First-principles data

TiNi2Ga/GaAs(100) stack by r2SCAN with HSE06 band edges (remark: this method failed its lab check) → n-type barrier height 0.31 eV, p-type barrier height 0.91 eV
Sc3CoC4 on ZnO(10-10) by r2SCAN with HSE06 band edges (remark: this method failed its lab check) → n-type barrier height -0.12 eV, p-type barrier height 2.62 eV